Calculations on Th3Pd3Bi4 (I-43d) with PBE yield a total magnetic moment per atom of 0.0 Bohr magnetons per atom. With DD-r²SCANH with spin-orbit coupling, we obtain for TcSr₂NaO₆ (P2₁/c) a calculated E_gap of 3.3 eV. Calculations on CuInAs2S6 (P31c) with r²SCAN+rVV10 yield a total magnetic moment per atom of 0.0 Bohr magnetons per atom. With r2SCAN, we obtain for HfTiIr2Sn2 (P-6) a volume per atom of 18 Å³/atom.